Cl4Li2Mn (Fd-3m) by r2SCAN+U+rVV10 => magnetic moment per atom 0.0 μB per atom
BeF7NaSi (R3) by r²SCAN => magnetic moment per atom 0.0 μB per atom
CuLi5O6 (C2/m) by PBE => magnetic moment per atom 0.0 μB per atom
Pb2O(SeO4) (C2/m) by PBE => magnetic moment per atom 0.0 μB per atom